MnAl<sub>2</sub>O<sub>4</sub> (manganese aluminate) (Pnma) was studied in r2SCAN+U, where its net spin moment equals 0.00 μ_B/atom.
the yttrium rhodium platinum boride Y<sub>2</sub>Rh<sub>3</sub>Pt<sub>3</sub>B<sub>4</sub> (P6/mmm) was studied in DFT (r2SCAN), where its average volume per atom equals 13.6 Å^3/atom.
Cs12BaI14 (R-3) was studied in diffusion Monte Carlo on cohesion (with LDA's fixed nodes, against r2SCAN), where its change in cohesive energy on going from DFT to diffusion QMC equals 0.05 eV per atom.
SbB<sub>2</sub>O<sub>2</sub>F<sub>5</sub> (P1) was studied in r2SCAN+rVV10, where its bulk elastic modulus equals 19 GPa.
the chromium antimonide Cr<sub>3</sub>Sb (Pm-3n) (double counting: fixed, bands: pbesol, kelvin: 600) was studied in PBEsol+DMFT at 600 K with a fixed double counting, paramagnetic, where its DMFT gap in the paramagnetic phase equals 0.0 eV, its DMFT persistent local moment equals 4.22 Bohr magnetons and its DMFT local moment μ<sub>loc</sub> (instantaneous) equals 4.32 Bohr magnetons.
BeAl<sub>3</sub>B<sub>6</sub>O<sub>16</sub>H<sub>3</sub> (R3m) was studied in hybrid DFT (HSE06), where its computed smallest valence-to-conduction band separation at the same k-point equals 8.37 eV.
AlScZnMgSe<sub>5</sub> (R3m) was studied in HSE06, on optB86b-vdW's cells, where its HSE06 E<sub>g</sub>(ε<sub>∥</sub> = +1%) − E<sub>g</sub>(ε<sub>∥</sub> = 0) equals 86 meV.
the Ti-Cr-In compound TiCr<sub>2</sub>In (P4mm) was studied in DFT (r2SCAN), where its computed band gap E<sub>g</sub> equals 0.00 eV.
Cs<sub>2</sub>ReF<sub>6</sub> (cesium hexafluororhenate(IV)) (P-3m1) was studied in hybrid DFT (HSE06), where its computed band gap E<sub>g</sub> equals 4.16 eV.
Within DFT (r2SCAN), the Ba-Fe-Sn compound BaFeSn (P-1) is found to have an E<sub>form</sub> of -0.49 eV per atom.
Mn2Pd (Cmcm) was studied in DFT (r2SCAN), where its crystallographic density D<sub>x</sub> equals 8.11 g cm⁻³, its ΔE vs. competing phases equals 1 meV atom⁻¹, its cohesive energy (E<sub>coh</sub>) equals 3.88 eV per atom and its DOS at the Fermi level equals 0.51 per eV per atom.
the V-Sn compound V<sub>2</sub>Sn (I4/mmm) was studied in DFT (r2SCAN), where its modulus of elasticity in shear equals 86 GPa and its Young's modulus E equals 207 GPa.
The (10-11) face of iron cobalt antimonide Fe<sub>2</sub>CoSb<sub>3</sub> (P6<sub>3</sub>/mmc) was studied in DFT (r2SCAN), where its electron work function equals 4.36 eV.
Within DFT (r2SCAN), ordered Cd<sub>0.5</sub>Zn<sub>0.5</sub>Se (P-4m2) is found to have an average volume per atom of 25.6 Å^3/atom.
In3O4 (C2/c) was studied in DFT (r2SCAN), where its crystallographic density D<sub>x</sub> equals 7.14 g cm⁻³, its ΔE vs. competing phases equals 51 meV atom⁻¹, its cohesive energy (E<sub>coh</sub>) equals 4.36 eV per atom and its DOS at the Fermi level equals 0.05 per eV per atom.
In experiments on Co3Si (phase not stated), the band gap is 0 eV (metallic, no gap). Within r2SCAN+DMFT at 600 K with a fixed double counting, paramagnetic, Co3Si (Cmcm) (double counting: fixed, bands: r2scan, kelvin: 600) is found to have a DMFT gap in the paramagnetic phase of 0.0 eV.
Within r2SCAN+DMFT at 600 K with a fixed double counting, paramagnetic, the Mn-Ru compound MnRu<sub>3</sub> (P6<sub>3</sub>/mmc) (double counting: fixed, bands: r2scan, kelvin: 600) is found to have a DMFT gap in the paramagnetic phase of 0.0 eV, a DMFT mass renormalization of 1.46 and a linear specific-heat coefficient γ (DMFT, per f.u.) of 13.7 mJ/(mol K²).
GaAg<sub>3</sub>SiO<sub>5</sub> (C222<sub>1</sub>) was studied in DFT (r2SCAN), where its average volume per atom equals 13.6 Å^3/atom.
Within DFT (r2SCAN), the rubidium sodium zinc selenide RbNaZn<sub>2</sub>Se<sub>3</sub> (Pccn) (non-spin-polarized) is found to have an average volume per atom of 26.1 Å^3/atom.
Within DFT (r2SCAN), ScAlB<sub>2</sub>O<sub>6</sub> (R-3) is found to have a net spin moment of 0.00 μ_B/atom.
Within r2SCAN+rVV10, BiMnV2Te2 (P-3m1) is found to have a crystallographic density D<sub>x</sub> of 7.46 g cm⁻³, a ΔE vs. competing phases of 101 meV atom⁻¹, a cohesive energy (E<sub>coh</sub>) of 3.81 eV per atom and a DOS at the Fermi level of 0.47 per eV per atom.
Within DFT (r2SCAN), the (1-10) surface of CsK4BaMg8Ga8(NO)F48·2H2O (P1) (remark: perhaps lowered by a distortion) is found to have a surface formation energy of 0.63 J m⁻².
Ge<sub>3</sub>Se<sub>4</sub> (P-1) was studied in DFT (r2SCAN), where its average volume per atom equals 30.0 Å^3/atom.
Within r2SCAN+U, the scandium chromium fluoride ScCrF<sub>5</sub> (C2/m) is found to have a crystallographic density D<sub>x</sub> of 3.11 g cm⁻³ and a ΔE vs. competing phases of 34 meV atom⁻¹.